First-principles data

Li2VNbSe6 (space group P4/m, #83) was studied in PET-OMat-S (machine-learned potential), where its elastic stiffness coefficient c44 equals 0.42 GPa. Within EAM (force field), Ni2Pd (space group P-3m1, #164) is found to have an elastic stiffness coefficient c44 of 47.13 GPa, a polycrystalline Poisson's ratio ν (Hill average) of 0.336, an aggregate compressional wave velocity VP of 4.662 km s⁻¹, a polycrystalline transverse sound velocity of 2.319 km s⁻¹ and a θD from elastic constants of 334.1 K. Within DFT-PBE, Rb4Br3Cl (space group Pm-3m) is found to have an elastic stiffness coefficient c44 of 4.40 GPa. Within PET-MAD-S 1.6 (machine-learned potential), β-Sn3N4 (space group P6_3/m, #176) is found to have an elastic stiffness coefficient c44 of 31.15 GPa.